Simulation summary

Task: estimate the PBEsol on HSE06 geometries result for substitutional indium (InSi) in Si (silicon) (charge 0, spin 1/2, about Cs symmetry, nucleus: Si with 4 Si at 2.35 to 2.36 Å, 3.71 Å from the atom with the most spin, mean of 2 alike) (remark: the cell is far too small for this state).
Answer: net spin on the atom (in its Voronoi cell) 0.021 electrons

Q: What does HSE06 give for a silicon vacancy complexed with the hydrogen interstitial (V_{Si}–Hᵢ) in zinc-blende silicon carbide (3C polytype, charge 0, spin 3/2, about C3v symmetry, nucleus: Si with 4 C at 1.85 to 1.89 Å, 1.85 Å from the atom with the most spin, mean of 6 alike) (remark: a state with opposed spins is lower; not HSE06's ground state)?
A: The net spin on the atom (in its Voronoi cell) is 0.009 electrons, the net s spin on the atom (in its PAW sphere) is -0.004 electrons, the net p spin on the atom (in its PAW sphere) is -0.009 electrons and the net d spin on the atom (in its PAW sphere) is 0.012 electrons.

Q: What does HSE06 give for interstitial Fe in monoclinic HfO2 [P21/c] (charge +3, spin 3/2, about Ci symmetry, nucleus: Hf with 7 O at 2.03 to 2.23 Å, 3.01 Å from the atom with the most spin, mean of 2 alike)?
A: The net spin on the atom (in its Voronoi cell) is 0.000 electrons and the net d spin on the atom (in its PAW sphere) is -0.001 electrons.